Calculated properties

CCSD(T)//ωB97X-D3(BJ) gives TaCl4I + HI → TaCl3I2 + HCl (gas-phase protonolysis) (remark: the same calculation in ωB97M-V missed its lab check on transition metals' reaction enthalpies) a 298 K reaction enthalpy of 7.0 kJ mol⁻¹.

PW6B95-D3(BJ)//ωB97X-D3(BJ) predicts that the gas-phase ligand exchange WH2Br3 + AlH3 → WH3Br2 + AlH2Br (remark: not checked against measurements; strong spin-orbit coupling is left out) has a 298 K reaction enthalpy of -40.8 kJ mol⁻¹.

PW6B95-D3(BJ)//ωB97X-D3(BJ) predicts that the gas-phase reaction MoOCl4 + Si(OH)(CH3)(OSiH3)2 → Mo(OSi(CH3)(OSiH3)2)(OH)Cl4 (second reactant: a molecular model of a silanol beside a methyl; surface modeled: a low-k organosilicate) (remark: not checked against measurements) has a 298 K reaction enthalpy of 1.6 kJ mol⁻¹.

ωB97M-V//ωB97X-D3(BJ) predicts that the protonolysis reaction SnCl4 + CH3CH(CH3)OH → Sn(CH3CH(CH3)O)Cl3 + HCl in the gas phase has a 298 K reaction enthalpy of 44.4 kJ mol⁻¹, a free enthalpy of reaction ΔrG at 100 °C and 1 bar of 50.8 kJ mol⁻¹, a free enthalpy of reaction ΔrG at 200 °C and 1 bar of 53.2 kJ mol⁻¹, a free enthalpy of reaction ΔrG at 300 °C and 1 bar of 55.6 kJ mol⁻¹ and a free enthalpy of reaction ΔrG at 400 °C and 1 bar of 58.0 kJ mol⁻¹.

r²SCAN-D4//ωB97X-D3(BJ) predicts that the gas-phase insertion Si(CH3)4 + SiF2 → CH3Si(CH3)2SiF2CH3 has a 298 K reaction enthalpy of -152.7 kJ mol⁻¹.

ωB97M-V//ωB97X-D3(BJ) predicts that gas-phase ligand exchange between MoH2(O)Cl2 and BH3 to form MoH3(O)Cl and BH2Cl (remark: not checked against measurements) has a 298 K reaction enthalpy of -16.4 kJ mol⁻¹, a free enthalpy of reaction ΔrG at 100 °C and 1 bar of -22.3 kJ mol⁻¹, a free enthalpy of reaction ΔrG at 200 °C and 1 bar of -23.8 kJ mol⁻¹, a free enthalpy of reaction ΔrG at 300 °C and 1 bar of -25.3 kJ mol⁻¹ and a free enthalpy of reaction ΔrG at 400 °C and 1 bar of -26.8 kJ mol⁻¹.

PBE0-D3(BJ)//ωB97X-D3(BJ) gives the gas-phase abstraction Al(CH3)3 + O → Al(CH2)(CH3)2 + OH a 298 K reaction enthalpy of -23.6 kJ mol⁻¹.

CCSD(T)//ωB97X-D3(BJ) gives gas-phase ligand exchange between Hf(CH3O)4 and SiH2Cl2 to form Hf(CH3O)3Cl and SiH2ClOCH3 (remark: not checked against measurements) a 298 K reaction enthalpy of -52.5 kJ mol⁻¹.

PW6B95-D3(BJ)//ωB97X-D3(BJ) predicts that the insertion ScBr3(g) + SiHCl(g) → Sc(SiHBrCl)Br2(g) (remark: the same calculation in ωB97M-V missed its lab check on transition metals' reaction enthalpies; a species has a lower isomer; the bond is only partly broken in the product) has a 298 K reaction enthalpy of -139.9 kJ mol⁻¹.

ωB97M-V//ωB97X-D3(BJ) gives the gas-phase insertion MoBr4 + SiCl2 → Mo(SiBrCl2)Br3 (remark: this method missed its lab check on transition metals' reaction enthalpies) a 298 K reaction enthalpy of -144.4 kJ mol⁻¹, a free enthalpy of reaction ΔrG at 100 °C and 1 bar of -81.8 kJ mol⁻¹, a free enthalpy of reaction ΔrG at 200 °C and 1 bar of -64.1 kJ mol⁻¹, a free enthalpy of reaction ΔrG at 300 °C and 1 bar of -46.4 kJ mol⁻¹ and a free enthalpy of reaction ΔrG at 400 °C and 1 bar of -28.8 kJ mol⁻¹.

PW6B95-D3(BJ)//ωB97X-D3(BJ) predicts that the gas-phase protolysis Ta(CH3)3Cl2 + HI → Ta(CH3)2Cl2I + CH4 (remark: the same calculation in ωB97M-V missed its lab check on transition metals' reaction enthalpies) has a 298 K reaction enthalpy of -146.6 kJ mol⁻¹.

CCSD(T)//ωB97X-D3(BJ) predicts that the gas-phase ligand exchange HfH2(CH3O)2 + SiH4 → HfH3(CH3O) + SiH3OCH3 (remark: not checked against measurements) has a 298 K reaction enthalpy of 127.4 kJ mol⁻¹.

ωB97M-V//ωB97X-D3(BJ) predicts that the gas-phase reaction between TiBr4 and GeH3 yielding TiBr3 and GeH3Br by abstraction (remark: this method missed its lab check on transition metals' reaction enthalpies) has a 298 K reaction enthalpy of -73.5 kJ mol⁻¹, a free enthalpy of reaction ΔrG at 100 °C and 1 bar of -81.5 kJ mol⁻¹, a free enthalpy of reaction ΔrG at 200 °C and 1 bar of -83.8 kJ mol⁻¹, a free enthalpy of reaction ΔrG at 300 °C and 1 bar of -86.2 kJ mol⁻¹ and a free enthalpy of reaction ΔrG at 400 °C and 1 bar of -88.5 kJ mol⁻¹.

ωB97M-V//ωB97X-D3(BJ) predicts that GeH2I2 + HI → GeHI3 + H2 (gas-phase protonolysis) has a 298 K reaction enthalpy of -60.1 kJ mol⁻¹, a free enthalpy of reaction ΔrG at 100 °C and 1 bar of -47.5 kJ mol⁻¹, a free enthalpy of reaction ΔrG at 200 °C and 1 bar of -43.9 kJ mol⁻¹, a free enthalpy of reaction ΔrG at 300 °C and 1 bar of -40.5 kJ mol⁻¹ and a free enthalpy of reaction ΔrG at 400 °C and 1 bar of -37.1 kJ mol⁻¹.

ωB97M-V//ωB97X-D3(BJ) predicts that gas-phase ligand exchange between BHCl2 and SiH4 to form BH2Cl and SiH3Cl (remark: not checked against measurements) has a 298 K reaction enthalpy of 2.8 kJ mol⁻¹, a free enthalpy of reaction ΔrG at 100 °C and 1 bar of -1.8 kJ mol⁻¹, a free enthalpy of reaction ΔrG at 200 °C and 1 bar of -3.0 kJ mol⁻¹, a free enthalpy of reaction ΔrG at 300 °C and 1 bar of -4.2 kJ mol⁻¹ and a free enthalpy of reaction ΔrG at 400 °C and 1 bar of -5.5 kJ mol⁻¹.

PBE0-D3(BJ)//ωB97X-D3(BJ) predicts that the gas-phase ligand exchange Co(acac)2 + AlH(CH3)2 → CoH(acac) + Al(acac)(CH3)2 (acac: acetylacetonate) (remark: not checked against measurements) has a 298 K reaction enthalpy of -68.2 kJ mol⁻¹.